At the r2SCAN level, NiAl (CsCl prototype), Σ3 (111)[1-10] symmetric tilt grain boundary, Si on Al site (substituting for Al 1.8 Å from the boundary plane, one solute atom per 0.57 nm²) (remark: not checked against measurements) shows an energy of the segregated solute minus that of the solute on a substitutional site in bulk NiAl of -0.17 eV.